1. Ca2 Hf7 O16 (01-12) in R-3, O-terminated, with O and Hf beneath: DFT-r2SCAN surface energy 1.68 J/m²
2. Ag1 Au1 F5 (01-1) in P-1, F-terminated, with F and AgAuF beneath: DFT-r2SCAN surface energy 0.22 J/m²
3. cadmoselite (CdSe), (21-30) slab, CdSe-terminated, with CdSe beneath: r²SCAN+rVV10 surface energy 0.44 J/m²
4. hexagonal LaBr3 in P63/m, (10-10) surface, ending in Br over Br and La: r²SCAN+rVV10 surface energy 0.23 J/m²
5. AgSbTeO6 in P-31c, (11-24) surface, ending in O over AgSbTeO4: DFT-r2SCAN surface energy 0.90 J/m²
6. C18H36La2O18S6 (1-11) in P-1, terminated by HO (out of CH3O2S), with 2 H, C, CH, O, HOS, CO, CH2OS (out of CH3O2S) and H beneath: r²SCAN+rVV10 surface energy 0.33 J/m²
7. B2 NiGa in Pm-3m, (111) surface, ending in half a plane of Ga over Ni: DFT-r2SCAN surface energy 1.63 J/m²
8. 6H-ZnSe in P63mc, (21-30) surface, ending in ZnSe over ZnSe: DFT-r2SCAN surface energy 0.52 J/m² [measured: ZnSe (F-43m): surface energy = 0.6 J/m² ((110) face, fracture energy, fracture experiments)]
9. La1 Pd1 Sn2 (001) in Cmcm, La1 Pd1 Sn2-terminated, with La1 Pd1 Sn2 beneath: DFT-r2SCAN surface energy 0.83 J/m²
10. Cr2 Ni1 Se4 (40-1) in C2/m, terminated by a half-occupied layer of Ni, with Se beneath: DFT-r2SCAN surface energy 0.66 J/m²
11. Cl9 Cs3 W2 (10-10) in P63/mmc, terminated by a half-occupied layer of CsCl, with 2 Cl, CsW, Cl, 2 Cl, Cl, CsW, 2 Cl, CsCl and 2 Cl beneath: r²SCAN+U+rVV10 surface energy 0.18 J/m²
12. double perovskite Ba2MnWO6 in Fm-3m, (110) surface, ending in 2 O over Ba2MnWO2: r²SCAN+U surface energy 1.00 J/m²
13. Si (100) in Ia-3, Si-terminated, with Si beneath: DFT-r2SCAN surface energy 1.34 J/m² [measured: Si (diamond, Fd-3m): surface energy = 1.36 J/m² (single crystal, (100) face)]
14. natrite (Na2CO3), (001) slab, terminated by a half-occupied layer of Na, with O beneath: DFT-r2SCAN surface energy 0.38 J/m²
15. pyrite-type MnTe2 (210), terminated by a half-occupied layer of Mn, with Te beneath: r²SCAN+rVV10 surface energy 0.56 J/m²
16. F3 O2 Re1 (10-4) in P21/c, terminated by OF (out of ReO2F2), with ReOF (out of ReO2F2) and F beneath: r²SCAN+rVV10 surface energy 0.17 J/m²
17. As1 Bi2 Te1 (0001) in R-3m, terminated by a half-occupied layer of Te, with Bi beneath: r²SCAN+rVV10 surface energy 0.48 J/m²
18. CeCoAl in C2/m, (100) surface, ending in Al over Ce: DFT-r2SCAN surface energy 1.29 J/m²
19. SrCo2As2 in I4/mmm, (001) surface, ending in half a plane of Sr over As: DFT-r2SCAN surface energy 0.80 J/m²
20. Ge2 Ti1 (10-10) in P6222, terminated by a half-occupied layer of Ti, with 2 Ge beneath: DFT-r2SCAN surface energy 1.44 J/m²
21. C6 Co1 Cs2 N6 Na1 (010) in P21/c, N-terminated, with N, C and C beneath: DFT-r2SCAN surface energy 0.26 J/m²
22. Co1 Dy1 Ga5 (100) in P4/mmm, terminated by a half-occupied layer of Ga, with DyCoGa2 beneath: DFT-r2SCAN surface energy 1.42 J/m²
23. Cs1 I3 Ni1 (10-10) in P63/mmc, Cs-terminated, with I beneath: r²SCAN+U+rVV10 surface energy 0.18 J/m²
24. B4 Mn3 (112) in Immm, B-terminated, with MnB beneath: DFT-r2SCAN surface energy 2.21 J/m²
25. In2(C2O4)(SeO3)2·4H2O in P-1, (001) surface, ending in O over O and H: r²SCAN+rVV10 surface energy 0.43 J/m²
26. C15H16AgN3O3S (110) in P-1, terminated by 2 H (out of C2H5S), with a half-occupied layer of C, C2H3S (out of C2H5S) and C3H beneath: r²SCAN+rVV10 surface energy 0.12 J/m²
27. cubic ZrO2 (331), O-terminated, with Zr beneath: DFT-r2SCAN surface energy 1.23 J/m² [measured: ZrO2 (phase not stated): mean surface energy = 0.6 J/m²]
28. Ba3 Ga2 O8 Zr1 (11-22) in P-3m1, Ga-terminated, with BaO beneath: DFT-r2SCAN surface energy 0.93 J/m²
29. Cu1 Gd3 S7 Si1 (11-20) in P63, Gd-terminated, with GdS beneath: DFT-r2SCAN surface energy 0.90 J/m²
30. Ho2Al in Pnma, (101) surface, ending in Ho over Al and 2 Ho: DFT-r2SCAN surface energy 1.23 J/m²
31. B1 Ba1 La1 S4 (110) in P21/m, B-terminated, with a half-occupied layer of S and S beneath: DFT-r2SCAN surface energy 0.34 J/m²
32. As1 Pd5 (110) in C2/m, Pd-terminated, with Pd, As, Pd, Pd and Pd beneath: DFT-r2SCAN surface energy 1.28 J/m²